{"compound": "cubic yttria", "space_group": "Ia3̄, cubic", "system": "N_O-V_O pair, charge -1", "method": "DFT-r2SCAN", "remark": "such values missed their lab check, which had only other elements", "initial-state Y 3d core-level binding-energy shift relative to the perfect crystal (single atom 1.8 Å from the defect center, lower value of the 2 inequivalent sites at that distance) [eV]": -0.70, "initial-state Y 3d core-level binding energy shift relative to the pristine crystal for an atom 1.8 Å from the defect center (higher value of 2 inequivalent site types at that distance) [eV]": -0.63, "Y 3d EB(defective) − EB(pristine) in the initial-state picture for an atom 3.0 Å from the defect centre [eV]": -0.29, "Y 3d EB(defective) − EB(pristine) in the initial-state picture for an atom 3.1 Å from the defect centre [eV]": -0.53, "Y 3d EB(defective) − EB(pristine) in the initial-state picture for an atom 3.4 Å from the defect centre [eV]": -0.16, "Y 3d EB(defective) − EB(pristine) in the initial-state picture for an atom 3.5 Å from the defect centre [eV]": -0.59}